First-principles data

SG4 predicts that BeZnCd4S6 [Cm] (remark: doubtful: it includes the strain energy of another functional's geometry) has an energy of formation of -0.7 eV/atom.
r2SCAN+rVV10 gives Mn2Co3Al [Cmmm] (+0.75% biaxial strain in the (100) plane) a net moment of 1.3 μB/atom.
GAM gives rhombohedral BiLu2SbO6 [R3] a mean electron mass of 0.64 m_e.
r²SCAN gives orthorhombic AlMoTi2 [Ama2] an energy of formation of -0.3 eV/atom.